Simulation summary

## gaseous TaO2Br⁻, doublet, anion of: bromodioxotantalum
ωB97X-D3(BJ) results
center–ligand internuclear distance R(Ta–O): 1.760 Å
distance between Ta and Br: 2.557 Å
angle Br-Ta-O: 119 deg
bond angle ∠(O–Ta–O): 112 deg

## gaseous TaO2H⁻, doublet, anion of: hydridodioxotantalum
ωB97X-D3(BJ) results
center–ligand internuclear distance R(Ta–O): 1.762 Å
distance between Ta and H: 1.858 Å
angle H-Ta-O: 111 deg
bond angle ∠(O–Ta–O): 112 deg

## the first transition state in the aqueous cleavage of the Ta-O bond of TaO(OH)2-OTaO(OH)2 (a cluster model of Ta2O5) by NH2OH (by its O), 3 further explicit waters, etchant at 1 mol/L, a path on which the metal first binds the new group; at this point: Ta-O forms and H transfer
B3LYP-D4/C-PCM results
Ta–O distance to the leaving group: 1.918 Å
imaginary frequency magnitude: 69 cm^-1
r(Ta–O, forming): 2.898 Å
angle between the forming bond and the leaving-group bond: 73 deg

## second transition state for cleavage of the Ta–O bond in the Ta2O5 cluster model TaO(OH)2-OTaO(OH)2 by H2PO4⁻ in water, 3 further explicit waters, etchant at 1 mol/L, a path on which the metal first binds the new group; at this point: H transfer
B3LYP-D4/C-PCM results
Ta–O distance to the leaving group: 2.124 Å
imaginary frequency magnitude: 782 cm^-1

## gaseous TaO2I⁻, doublet, anion of: iododioxotantalum
ωB97X-D3(BJ) results
center–ligand internuclear distance R(Ta–O): 1.759 Å
distance between Ta and I: 2.746 Å
angle I-Ta-O: 119 deg
bond angle ∠(O–Ta–O): 112 deg

## transition state in the aqueous cleavage of the Ta-O bond of TaO(OH)2-OTaO(OH)2 (a cluster model of Ta2O5) by OH⁻, 3 further explicit waters, etchant at 1 mol/L, hydrolysis; at this point: Ta-O breaks
B3LYP-D4/C-PCM results
Ta–O distance to the leaving group: 3.217 Å
imaginary frequency magnitude: 85 cm^-1

## third intermediate in the aqueous cleavage of the Ta-O bond of TaO(OH)2-OTaO(OH)2 (a cluster model of Ta2O5) by HF2⁻, 3 further explicit waters, etchant at 1 mol/L, a path on which the metal first binds the new group; at this point: with the bond whole and a new group other than water on the metal
B3LYP-D4/C-PCM results
Ta–O distance to the leaving group: 2.140 Å